- dissociation of [Pb(CH2N5)(H2O)4]⁺ into [Pb(CH2N5)(OH)(H2O)3] and H⁺ in aqueous solution, ligand, in any protonation state: 5-aminotetrazolate: ωB97M-V/SMD//B3LYP-D4 with no outer waters and a literature proton hydration energy (remark: this method missed its lab check; the method's mean absolute error on like measurements is 4.1 log units) pK_a at 25 °C 7.8, standard Gibbs energy of reaction (ΔrG°) at 25 °C 44.7 kJ mol⁻¹
- lithium interstitial in amorphous Ni55W45, inserted into the largest voids, then relaxed, average over sites: r2SCAN (remark: this method missed its lab check; a learned potential made the glass; other atoms move most in some hops; some hops end in hardly any well; single hops understate the barrier to diffusion) lowest hopping barrier (single jump) 1.65 eV
- a rearranged form of fluorinated rutile TiO2(110), with terminal F and bridging F, after replacing 2.6 O per nm² by 2 F each, 1.15 nm² cell: r2SCAN+rVV10 (remark: a rebuilt layer, which a real surface needn't reach; sensitive to the slab's thickness) total number of ruptured back bonds in the cell 13
- baddeleyite (zirconium(IV) oxide), defect pair of an interstitial H atom and a Nb-on-Zr substitution, charge +1, C1 symmetry, local vibrational mode: the highest of 2, mainly a stretch of O-H: r2SCAN Δω_harm (H→D at the defect) -948.6 cm-1, harmonic H/D frequency ratio with the defect's H replaced by D 1.375, Δω_harm (¹⁶O → ¹⁸O at an O site 0.98 Å from the defect H) -11.0 cm-1